Calculated properties

With PBE0-D3(BJ)/SMD//B3LYP-D4, we obtain for the aqueous reaction with reactants HF and Sn(OH)3(OSiF3) and products SiF4 and Sn(OH)4 (un-ionized molecules at 1 M in pure water, without explicit solvation) (remark: checked against only a few measurements; the continuum hydrates HF too weakly) a ΔG_rxn at 25 °C of -10.0 kJ mol⁻¹.
With DLPNO-CCSD(T)/CBS//B3LYP-D4 plus ωB97M-V/SMD solvation, we obtain for the aqueous reaction HOOCCOOH + Mo(O)2(OH)(OMo(O)2(OH)) → Mo(O)2(OH)(OC(O)(C(O)(OH))) + Mo(O)2(OH)2 (undissociated molecules at 1 mol/L in pure water, no explicit solvent) (remark: checked against only a few measurements) a ΔG_rxn at 25 °C of 34.2 kJ mol⁻¹.